rev-vdW-DF2 predicts that the reaction Al(CH3CH(CH2)CH3)(acac)* → Al(acac)* + CH3CH(CH2)CH3* on Al-terminated θ-CuAl2(001) (acac: acetylacetonate) has a length of the breaking Al-C bond in the transition state of 2.65 angstrom, a rigid-slab imaginary frequency at the first-order saddle point, given as a positive number of 78 1/cm, a net adsorbate charge at the transition state from Bader analysis of -0.58 e and a ZPE difference between transition state and initial state of -0.04 eV.
ωB97M-V//PBE0-D3(BJ) gives the gas-phase reaction SiH3(GeH3) → SiH2 + GeH4 a ΔH_rxn at 298 K of 233.3 kJ mol⁻¹, a Gibbs free energy of reaction at 298 K and 1 bar of 194 kJ mol⁻¹, a Gibbs free energy of reaction at 500 K and 1 bar of 167 kJ mol⁻¹ and a Gibbs free energy of reaction at 700 K and 1 bar of 141 kJ mol⁻¹.
LC-ωPBE-D3(BJ)/SMD//B3LYP-D4 gives F⁻-induced Si–Si bond scission in the silicon model cluster SiH2F–SiH3 in water (3 further explicit waters, etchant at 1 mol/L, associative path) (remark: this method missed its lab check; rough, as its top isn't a saddle) a Gibbs free energy barrier at 25 °C (largest rise from the reactants or any preceding minimum) of 89.3 kJ mol⁻¹ and a lg(k/s⁻¹) per bond from Eyring theory at 25 °C and c(etchant) = 1 mol/L of -2.9.
ωB97M-V//ωB97X-D3(BJ) gives the gas-phase dissociative electron attachment e⁻ + SnMe2Br2 → SnMe2Br + Br⁻ (remark: not checked against measurements) a 0 K thermochemical threshold energy of 0.18 eV.
RPBE gives Ni_Si–V_Si defect complex in NiSi in Pnma, no. 62 (remark: not checked against measurements; its lowest form is Ni vacancy plus 2 × Ni on Si's site) a binding energy (Ni vacancy and 2 × Ni on Si's site, energy released on pairing) of 1.44 eV.
r2SCAN+rVV10//rev-vdW-DF2 gives the step in which surface-bound cyclopentadienyl reacts with one O adatom to leave the CCHCHCHCH ring and OH bound to Mo(111) (remark: the same calculation in rev-vdW-DF2 missed its lab check; the barrier may be far too high, as the path may not begin at the reactant's lowest pose) an activation energy relative to the separately adsorbed reactants of 1.40 eV.
r2SCAN meta-GGA predicts that an O atom (bonded to 2 Ga and 1 Zn; 3.83 Å from the defect) at interstitial H (charge -1; as H on metal; nearest metals Zn at 1.6 Å, Zn at 1.8 Å, Zn at 3.3 Å, Ga at 3.4 Å and Ga at 3.7 Å) in amorphous InGaZnO4 with a low mass density of 5.24 g cm⁻³ (remark: such values missed their lab check; a learned potential made the glass; usually not the lowest form at this charge) has a C_Q(¹⁷O) of 4.45 MHz and an asymmetry parameter of the nuclear quadrupole interaction of 0.37.
r2SCAN+rVV10//rev-vdW-DF2 gives the reaction SiCl* + H* → HCl* + Si* on Si-terminated C49-TiSi2(021) (axes a < c < b) (remark: not checked against measurements) a ΔE_rxn (species adsorbed separately) of 1.65 eV.